Q: What does r²SCAN give for MgHf2In3 [Cmmm]?
A: The absorption of a small sphere in water (400 to 700 nm) is 11 μm²/μm³ and the absorption of a small sphere in water (700 to 1350 nm) is 5.0 μm²/μm³.

Task: estimate the r²SCAN result for La8RhIr3Au4 [R-3m].
Answer: absorption of a small sphere in water (400 to 700 nm) 18 μm²/μm³ and absorption of a small sphere in water (700 to 1350 nm) 5.3 μm²/μm³

Task: estimate the r²SCAN result for TaNb₂B₄ (tantalum niobium boride) [Immm, orthorhombic].
Answer: absorption of a small sphere in water (400 to 700 nm) 14 μm²/μm³ and absorption of a small sphere in water (700 to 1350 nm) 5.5 μm²/μm³

Task: estimate the r²SCAN+rVV10 result for the La-Rh-Bi compound LaRh₄Bi₁₂ [Im3̄, cubic].
Answer: absorption of a small sphere in water (400 to 700 nm) 12 μm²/μm³ and absorption of a small sphere in water (700 to 1350 nm) 3.3 μm²/μm³

Task: estimate the r²SCAN result for ScMn₃Si₂ (scandium manganese silicide) [P6/mmm, hexagonal].
Answer: absorption of a small sphere in water (400 to 700 nm) 13 μm²/μm³ and absorption of a small sphere in water (700 to 1350 nm) 4.5 μm²/μm³

Task: estimate the r²SCAN result for the Sc-Ni-Rh compound Sc₄Ni₂Rh [R3̄m, rhombohedral].
Answer: absorption of a small sphere in water (400 to 700 nm) 19 μm²/μm³ and absorption of a small sphere in water (700 to 1350 nm) 6.7 μm²/μm³

Q: What does r²SCAN give for the La-Co-Ga compound LaCo₃Ga₂ [P6/mmm, hexagonal]?
A: The absorption of a small sphere in water (400 to 700 nm) is 15 μm²/μm³ and the absorption of a small sphere in water (700 to 1350 nm) is 4.4 μm²/μm³.

Task: estimate the r²SCAN result for Sc₄ZnS₂ (scandium zinc sulfide) [Cmcm, orthorhombic].
Answer: absorption of a small sphere in water (400 to 700 nm) 24 μm²/μm³ and absorption of a small sphere in water (700 to 1350 nm) 7.5 μm²/μm³

Task: estimate the r²SCAN result for TaNb2W5 [I4/mmm].
Answer: absorption of a small sphere in water (400 to 700 nm) 12 μm²/μm³ and absorption of a small sphere in water (700 to 1350 nm) 4.2 μm²/μm³

Q: What does r²SCAN give for TmNi₂Si₂ (thulium nickel silicide) [I4/mmm, tetragonal]?
A: The absorption of a small sphere in water (400 to 700 nm) is 22 μm²/μm³ and the absorption of a small sphere in water (700 to 1350 nm) is 6.6 μm²/μm³.

Q: What does r²SCAN give for HfFe2Si2 [I4/mmm]?
A: The absorption of a small sphere in water (400 to 700 nm) is 16 μm²/μm³ and the absorption of a small sphere in water (700 to 1350 nm) is 4.7 μm²/μm³.

Task: estimate the r²SCAN result for the Sc-Co-Ni compound Sc₂CoNi [Fm3̄m, cubic].
Answer: absorption of a small sphere in water (400 to 700 nm) 17 μm²/μm³ and absorption of a small sphere in water (700 to 1350 nm) 7.2 μm²/μm³

Task: estimate the r²SCAN result for the Y-Rh-Zn compound Y₂Rh₂Zn [C2/c, monoclinic].
Answer: absorption of a small sphere in water (400 to 700 nm) 14 μm²/μm³ and absorption of a small sphere in water (700 to 1350 nm) 5.7 μm²/μm³

Task: estimate the r²SCAN+rVV10 result for BaAuSb (barium gold antimonide) [P6̄m2, hexagonal].
Answer: absorption of a small sphere in water (400 to 700 nm) 14 μm²/μm³ and absorption of a small sphere in water (700 to 1350 nm) 2.0 μm²/μm³

Task: estimate the r²SCAN result for Rh₃PtGe₄ (rhodium platinum germanide) [Pm, monoclinic].
Answer: absorption of a small sphere in water (400 to 700 nm) 10 μm²/μm³ and absorption of a small sphere in water (700 to 1350 nm) 3.9 μm²/μm³

Q: What does r²SCAN give for BiZrSi₂O₈ [I4̄m2, tetragonal]?
A: The absorption of a small sphere in water (400 to 700 nm) is 8.9 μm²/μm³ and the absorption of a small sphere in water (700 to 1350 nm) is 14 μm²/μm³.

Q: What does r²SCAN give for the Mg-Hf-Zn compound Mg₂HfZn₉ [R3̄m, rhombohedral]?
A: The absorption of a small sphere in water (400 to 700 nm) is 9.6 μm²/μm³ and the absorption of a small sphere in water (700 to 1350 nm) is 4.0 μm²/μm³.

Q: What does r²SCAN give for Y₂CoSi₃ (yttrium cobalt silicide) [P6/mmm, hexagonal]?
A: The absorption of a small sphere in water (400 to 700 nm) is 14 μm²/μm³ and the absorption of a small sphere in water (700 to 1350 nm) is 6.9 μm²/μm³.

Task: estimate the r²SCAN result for Zr6CuBi2 [P-62m].
Answer: absorption of a small sphere in water (400 to 700 nm) 14 μm²/μm³ and absorption of a small sphere in water (700 to 1350 nm) 5.0 μm²/μm³

Q: What does r²SCAN give for SrNi₉P₅ (strontium nickel phosphide) [P6₃/mmc, hexagonal]?
A: The absorption of a small sphere in water (400 to 700 nm) is 18 μm²/μm³ and the absorption of a small sphere in water (700 to 1350 nm) is 5.9 μm²/μm³.

Q: What does r²SCAN+rVV10 give for RhBi2 [C2/m]?
A: The absorption of a small sphere in water (400 to 700 nm) is 13 μm²/μm³ and the absorption of a small sphere in water (700 to 1350 nm) is 4.8 μm²/μm³.

Q: What does r²SCAN give for the Sr-Mg-Cu compound Sr₃Mg₂Cu₄ [C2/m, monoclinic]?
A: The absorption of a small sphere in water (400 to 700 nm) is 37 μm²/μm³ and the absorption of a small sphere in water (700 to 1350 nm) is 4.8 μm²/μm³.

Q: What does r²SCAN give for the Y-Fe-Pt compound YFePt₆ [P4/mmm, tetragonal]?
A: The absorption of a small sphere in water (400 to 700 nm) is 10 μm²/μm³ and the absorption of a small sphere in water (700 to 1350 nm) is 3.4 μm²/μm³.

Task: estimate the r²SCAN result for the La-Pd-Au compound LaPdAu [P6̄2m, hexagonal].
Answer: absorption of a small sphere in water (400 to 700 nm) 17 μm²/μm³ and absorption of a small sphere in water (700 to 1350 nm) 6.7 μm²/μm³

Q: What does r²SCAN give for the Hf-Rh-Cu compound Hf₃RhCu₂ [Cmmm, orthorhombic]?
A: The absorption of a small sphere in water (400 to 700 nm) is 23 μm²/μm³ and the absorption of a small sphere in water (700 to 1350 nm) is 5.0 μm²/μm³.

Q: What does r²SCAN give for Pd2CuIn [I4/mmm]?
A: The absorption of a small sphere in water (400 to 700 nm) is 24 μm²/μm³ and the absorption of a small sphere in water (700 to 1350 nm) is 5.5 μm²/μm³.

Task: estimate the r²SCAN result for Ru₂FeSi (ruthenium iron silicide) [P4/mmm, tetragonal].
Answer: absorption of a small sphere in water (400 to 700 nm) 10 μm²/μm³ and absorption of a small sphere in water (700 to 1350 nm) 5.1 μm²/μm³

Task: estimate the r²SCAN+rVV10 result for BiScS2 [P3m1].
Answer: absorption of a small sphere in water (400 to 700 nm) 13 μm²/μm³ and absorption of a small sphere in water (700 to 1350 nm) 11 μm²/μm³

Task: estimate the r²SCAN result for the La-Pd-In compound La₂Pd₂In₃ [C2/m, monoclinic].
Answer: absorption of a small sphere in water (400 to 700 nm) 19 μm²/μm³ and absorption of a small sphere in water (700 to 1350 nm) 5.2 μm²/μm³

Task: estimate the r²SCAN result for the La-Pd-Pt compound La₅Pd₂Pt₅ [C2/m, monoclinic].
Answer: absorption of a small sphere in water (400 to 700 nm) 14 μm²/μm³ and absorption of a small sphere in water (700 to 1350 nm) 7.7 μm²/μm³

Task: estimate the r²SCAN result for Zr₆Zn₂₃B (zirconium zinc boride) [Fm3̄m, cubic].
Answer: absorption of a small sphere in water (400 to 700 nm) 12 μm²/μm³ and absorption of a small sphere in water (700 to 1350 nm) 3.7 μm²/μm³

Q: What does r²SCAN give for the Sc-Ni-Cu-Al compound Sc₃Ni₂CuAl₃ [P6̄2m, hexagonal]?
A: The absorption of a small sphere in water (400 to 700 nm) is 15 μm²/μm³ and the absorption of a small sphere in water (700 to 1350 nm) is 4.9 μm²/μm³.